DFT results

Crystal, Symmetry, System, Theory, Remark, Result
monoclinic HfZrO4, Pc, "Cu atom occupying a Hf lattice site, M_tot = 4 μ_B at q = +1, M_tot = 3 μ_B at q = 0", DFT-HSE06, one charge is never the lowest (negative U); the same atoms are lower as another defect; the spin is unsure; from an extrapolated curve; such values missed their lab check, "relaxation energy (charge +1, from the geometry of charge 0) 0.92 eV; Huang Rhys factor (charge +1, from the geometry of charge 0) 27"
alpha-quartz SiO2, P3221, "F atom occupying an O lattice site, M_tot = 0 μ_B at q = +1, M_tot = 1 μ_B at q = 0", DFT-HSE06, one charge is never the lowest (negative U); such values missed their lab check, "relaxation energy (charge +1, from the geometry of charge 0) 3.22 eV"
monoclinic InGaZnO4, P2/m, "Ga–vacancy defect pair (Ga_Zn–V_O), ordered cation arrangement, O site bonded to 3 In and 1 Zn at 2.12 Å on average, net magnetization 0 μB (q = +3), 1 μB (q = +2)", HISS, one charge is never the lowest (negative U); the pair isn't bound at some charges; from an extrapolated curve; such values missed their lab check, "relaxation energy (charge +2, from the geometry of charge +3) 0.89 eV; Huang Rhys factor (charge +2, from the geometry of charge +3) 33"
hexagonal La2O3, P-3m1, "O monovacancy, O site with 4 La ligands, mean bond length 2.39 Å, net spin moment 1 μB when the charge is -1 and 2 μB when it is -2, metastable geometry at charge -1", DFT-HSE06, one charge is never the lowest (negative U); the spin is unsure; such values missed their lab check, "relaxation energy (charge -1, from the geometry of charge -2) 0.77 eV; Huang Rhys factor (charge -1, from the geometry of charge -2) 24; effective phonon energy (charge -1, along the -1/-2 configuration coordinate) 24 meV; relaxation energy (charge -2, from the geometry of charge -1) 0.73 eV; Huang Rhys factor (charge -2, from the geometry of charge -1) 24; effective phonon energy (charge -2, along the -1/-2 configuration coordinate) 22 meV"
wurtzite AlN, P63mc, "B on Al's site, net spin 1 μB at charge +1 and 0 μB at charge 0", HISS, from an extrapolated curve; such values missed their lab check, "relaxation energy (charge +1, from the geometry of charge 0) 2.32 eV; Huang Rhys factor (charge +1, from the geometry of charge 0) 43"
GaN, -, "Rh interstitial, N↑ − N↓ equivalent to 1 μB at q = 0 and 0 μB at q = -1, higher-lying local minimum at q = 0", DFT-r2SCAN, such values missed their lab check, "relaxation energy (charge 0, from the geometry of charge -1) 0.53 eV; Huang Rhys factor (charge 0, from the geometry of charge -1) 11; effective phonon energy (charge 0, along the 0/-1 configuration coordinate) 43 meV; relaxation energy (charge -1, from the geometry of charge 0) 0.51 eV; Huang Rhys factor (charge -1, from the geometry of charge 0) 10; effective phonon energy (charge -1, along the 0/-1 configuration coordinate) 41 meV"
zinc-blende SiGe, F-43m, "C on Si's site next to a vacancy of Si, an ordered alloy, net spin 0 μB at charge 0 and 1 μB at charge -1", DFT-HSE06, the same atoms are lower as another defect; the spin is unsure; such values missed their lab check, "relaxation energy (charge 0, from the geometry of charge -1) 0.19 eV; Huang Rhys factor (charge 0, from the geometry of charge -1) 18; effective phonon energy (charge 0, along the 0/-1 configuration coordinate) 11 meV; relaxation energy (charge -1, from the geometry of charge 0) 0.13 eV; Huang Rhys factor (charge -1, from the geometry of charge 0) 19; effective phonon energy (charge -1, along the 0/-1 configuration coordinate) 7 meV"
Si, -, "Y interstitial, M_tot = 1 μ_B at q = +2, M_tot = 2 μ_B at q = +1", DFT-HSE06, the spin is unsure; such values missed their lab check, "relaxation energy (charge +2, from the geometry of charge +1) 0.06 eV; Huang Rhys factor (charge +2, from the geometry of charge +1) 2.4; effective phonon energy (charge +2, along the +2/+1 configuration coordinate) 27 meV; relaxation energy (charge +1, from the geometry of charge +2) 0.06 eV; Huang Rhys factor (charge +1, from the geometry of charge +2) 2.3; effective phonon energy (charge +1, along the +2/+1 configuration coordinate) 26 meV"
hafnon (HfSiO4), -, "Si monovacancy, M_tot = 2 μ_B at q = 0, M_tot = 1 μ_B at q = -1", DD-r²SCAN, the same atoms are lower as another defect; such values missed their lab check, "relaxation energy (charge 0, from the geometry of charge -1) 1.45 eV; Huang Rhys factor (charge 0, from the geometry of charge -1) 42; effective phonon energy (charge 0, along the 0/-1 configuration coordinate) 30 meV; relaxation energy (charge -1, from the geometry of charge 0) 1.71 eV; Huang Rhys factor (charge -1, from the geometry of charge 0) 43; effective phonon energy (charge -1, along the 0/-1 configuration coordinate) 36 meV"
monoclinic HfO2, P21/c, "Pd atom occupying a Hf lattice site, M_tot = 2 μ_B at q = +2, M_tot = 1 μ_B at q = +1", DFT-HSE06, from an extrapolated curve; such values missed their lab check, "relaxation energy (charge +2, from the geometry of charge +1) 0.90 eV; Huang Rhys factor (charge +2, from the geometry of charge +1) 30"
α-Al2O3, -, "P atom occupying an Al lattice site, M_tot = 1 μ_B at q = -3, M_tot = 0 μ_B at q = -4", DFT-r2SCAN, one charge is never the lowest (negative U); an unsure charge correction; such values missed their lab check, "relaxation energy (charge -3, from the geometry of charge -4) 1.74 eV; Huang Rhys factor (charge -3, from the geometry of charge -4) 39; effective phonon energy (charge -3, along the -3/-4 configuration coordinate) 38 meV; relaxation energy (charge -4, from the geometry of charge -3) 1.94 eV; Huang Rhys factor (charge -4, from the geometry of charge -3) 38; effective phonon energy (charge -4, along the -3/-4 configuration coordinate) 45 meV"
GaAs, -, "Cr atom occupying a Ga lattice site, M_tot = 2 μ_B at q = +1, M_tot = 3 μ_B at q = 0", DFT-r2SCAN, may be a broken-symmetry spin state; such values missed their lab check, "relaxation energy (charge +1, from the geometry of charge 0) 0.13 eV; Huang Rhys factor (charge +1, from the geometry of charge 0) 9.4; effective phonon energy (charge +1, along the +1/0 configuration coordinate) 12 meV; relaxation energy (charge 0, from the geometry of charge +1) 0.14 eV; Huang Rhys factor (charge 0, from the geometry of charge +1) 9.7; effective phonon energy (charge 0, along the +1/0 configuration coordinate) 13 meV"
beta-Si3N4, P63/m, "Os on Si's site, net spin 0 μB at charge -2 and 1 μB at charge -3", DFT-r2SCAN, one charge is never the lowest (negative U); the spin is unsure; such values missed their lab check, "relaxation energy (charge -2, from the geometry of charge -3) 1.17 eV; Huang Rhys factor (charge -2, from the geometry of charge -3) 25; effective phonon energy (charge -2, along the -2/-3 configuration coordinate) 40 meV; relaxation energy (charge -3, from the geometry of charge -2) 0.85 eV; Huang Rhys factor (charge -3, from the geometry of charge -2) 21; effective phonon energy (charge -3, along the -2/-3 configuration coordinate) 33 meV"
Ge, -, "substitutional Pt, M_tot = 1 μ_B at q = +1, M_tot = 0 μ_B at q = 0", DFT-r2SCAN, the spin is unsure; such values missed their lab check, "relaxation energy (charge +1, from the geometry of charge 0) 0.06 eV; Huang Rhys factor (charge +1, from the geometry of charge 0) 7.8; effective phonon energy (charge +1, along the +1/0 configuration coordinate) 8 meV; relaxation energy (charge 0, from the geometry of charge +1) 0.03 eV; Huang Rhys factor (charge 0, from the geometry of charge +1) 3.6; effective phonon energy (charge 0, along the +1/0 configuration coordinate) 7 meV"
monoclinic Ga2O3, -, "Pt atom occupying a Ga lattice site, Ga sublattice position coordinated by 6 O atoms, mean separation 2.00 Å, total spin magnetization 1 μB (charge state 0), 0 μB (charge state -1)", DD-r²SCAN, a lower electronic state was found; such values missed their lab check, "relaxation energy (charge 0, from the geometry of charge -1) 1.57 eV; Huang Rhys factor (charge 0, from the geometry of charge -1) 35; effective phonon energy (charge 0, along the 0/-1 configuration coordinate) 41 meV; relaxation energy (charge -1, from the geometry of charge 0) 1.57 eV; Huang Rhys factor (charge -1, from the geometry of charge 0) 42; effective phonon energy (charge -1, along the 0/-1 configuration coordinate) 33 meV"
4H-SiC, P63mc, "F on C's site next to a vacancy of Si, on the hexagonal site of C and the quasi-cubic site of Si, net spin 0 μB at charge -1 and 1 μB at charge -2, in a metastable form at charge -2", HISS, such values missed their lab check, "relaxation energy (charge -1, from the geometry of charge -2) 0.82 eV; Huang Rhys factor (charge -1, from the geometry of charge -2) 17; effective phonon energy (charge -1, along the -1/-2 configuration coordinate) 44 meV; relaxation energy (charge -2, from the geometry of charge -1) 0.55 eV; Huang Rhys factor (charge -2, from the geometry of charge -1) 12; effective phonon energy (charge -2, along the -1/-2 configuration coordinate) 41 meV"
C, Fd-3m, "Al on C's site, net spin 2 μB at charge +1 and 1 μB at charge 0", DFT-HSE06, such values missed their lab check, "relaxation energy (charge +1, from the geometry of charge 0) 0.17 eV; Huang Rhys factor (charge +1, from the geometry of charge 0) 1.9; effective phonon energy (charge +1, along the +1/0 configuration coordinate) 89 meV; effective phonon energy (charge 0, along the +1/0 configuration coordinate) 111 meV"
ZnO, -, "Pd atom occupying a Zn lattice site, M_tot = 2 μ_B at q = 0, M_tot = 1 μ_B at q = -1", DFT-HSE06, from an extrapolated curve; such values missed their lab check, "relaxation energy (charge -1, from the geometry of charge 0) 1.00 eV; Huang Rhys factor (charge -1, from the geometry of charge 0) 47"